compound, space group, theory, remark, energy of mixing from CdIn2SnAs4 and CdIn2SnP4 in the I-42m structure [meV/atom]
CdIn₂SnAsP₃, Cm, HSE06 hybrid DFT, doubtful: it includes the strain energy of another functional's geometry, 2.821